Computed values

When NiAs-type BaO in P63/mmc (+1.2% uniaxial strain along [1-100]) is calculated with DFT (r2SCAN), the lattice constant a is 3.815 Å, the lattice constant c is 6.609 Å, the density is 6.170 g/cm³, the mean distance to the nearest neighbour is 2.736 Å, the shortest distance from Ba to its first shell of neighbours is 2.736 Å and the longest distance from Ba to its first shell of neighbours is 2.763 Å. When unstrained BaO (halite type, Fm-3m) is measured, the density is 6.02 g/cm³.

We ran N12 on hexagonal Hf-Au compound HfAu2 in P6/mmm and found that its theoretical band gap is 0.0 eV.

We ran DFT (r2SCAN) on rhombohedral Mg2HfTiO6 (magnesium hafnium titanium oxide) in R3 and found that its static permittivity is 21.

We ran hybrid DFT (HSE06) on InBiTe2 in R-3m (remark: without LO-TO splitting) and found that its top optical phonon is 108 cm⁻¹.

When orthorhombic BaCaIn2N2 (barium calcium indium nitride) in Imma is calculated with PET-OMAD-S (machine-learned potential), the energy of formation is -0.4 eV per atom.

When MgCd2ZnO4 in R3m is calculated with M06-2X, the theoretical band gap is 4.4 eV.

We ran DFT (r2SCAN) on tetragonal CaMnRhP2 (calcium manganese rhodium phosphide) in I-4m2 (-0.5% uniaxial deformation along [100]) and found that its volume is 15 Å³ per atom.

When hexagonal KTlO2 (potassium thallium oxide) in P63/mmc (in the KInO2 lattice) is calculated with AM05, the mean electronic relative permittivity is 4.648 and the long-wavelength refractive index (mean over directions) is 2.156.